Simulation summary

r2SCAN meta-GGA predicts that Pd5ZnAs in P4/mmm, No. 123 has a shear elastic modulus of 57 GPa and an elastic modulus (E) of 154 GPa.
r²SCAN, of the electrons alone, at long wavelengths gives CuGaGeS4 in I-4, No. 82 an optical anisotropy Δn of 0.058 and an index of refraction of 2.656.
Boltzmann equation in r²SCAN, with Se's mass set to 32 gives Sc2GeSe in I41/amd, No. 141 (temperature: 300, mass of: Se, mass: 32.0) (remark: without scattering by electrons; metallic, and in good metals electrons carry most of the heat; the lattice part leaves out scattering by electrons, so may be too high) an average lattice thermal conductivity at 300 K (BTE, r2SCAN) with the atomic mass of one element changed of 21.89 W/m·K, a largest eigenvalue of κ_lat (r2SCAN, phonon BTE, T = 300 K, one element's mass altered) of 24.99 W/m·K, a κ_lat along the lowest-conductivity axis (T = 300 K, BTE, r²SCAN, mass of one atomic species changed) of 15.69 W/m·K, a lattice thermal conductivity anisotropy κ_max/κ_min at 300 K with one element's mass changed (BTE, r2SCAN) of 1.59, a direction-averaged κ_L at 300 K without isotope scattering (r2SCAN phonon BTE, modified atomic mass for one element) of 23.28 W/m·K and a r2SCAN phonon thermal conductivity in the a direction at 300 K from Boltzmann transport theory with one element's mass artificially altered of 24.99 W/m·K.
r2SCAN meta-GGA predicts that Mn3Co4Si in R-3m, No. 166 has a mean interband contribution to Im ε between 800 and 2500 nm of 28.5, an average 700–1350 nm optical absorption per particle volume for a small spherical nanoparticle in water of 7.86 μm² per μm³ and an average 400–700 nm optical absorption per particle volume for a small spherical nanoparticle in water of 7.4 μm² per μm³.
r²SCAN+rVV10 predicts that Sc4Rh in I4/m, No. 87 has a theoretical band gap of 0.0 eV.
r2SCAN meta-GGA gives defect chalcopyrite cadmium gallium telluride in I-4, No. 82 a heat of formation of -0.5 eV per atom.
HSE06 hybrid DFT predicts that CdPo in F-43m (remark: without spin-orbit coupling) has a theoretical band gap of 0.2 eV.
r2SCAN meta-GGA gives SrPd4Ga6 in P-6m2, No. 187 a r2SCAN square-wire resistivity ρ (w = 8 nm, T = 300 K, any SOC correction included) of 19.4 μΩ·cm, a r2SCAN Drude scattering time τ of electrons at 300 K, including any SOC correction of 8.2 fs, an electrical resistivity due to phonon scattering at 77 K in the Ziman approximation, using r2SCAN with any correction for spin-orbit interaction of 4.30 μΩ·cm, a Drude plasma energy at the r2SCAN level, with any correction for the spin-orbit interaction of 5.32 eV, a temperature coefficient of the phonon-limited resistivity at 300 K (r2SCAN, with any spin-orbit correction) of 0.346 % per K and a resistivity along the most resistive direction divided by that along the least resistive (r²SCAN, any spin-orbit correction included) of 2.63.
r2SCAN meta-GGA gives Mg6VO8 in Fm-3m a shear elastic modulus of 107 GPa and an elastic modulus (E) of 260 GPa.
r2SCAN meta-GGA predicts that NiIr3Si2 in P21/m, No. 11 has an average volume per atom of 13 Å³ per atom.
HSEsol gives MgHgO2 in R-3m a heat of formation of -1.6 eV per atom.
r2SCAN meta-GGA gives Ge5Se6 in C2/m, No. 12 a shear elastic modulus of 22 GPa and an elastic modulus (E) of 56 GPa.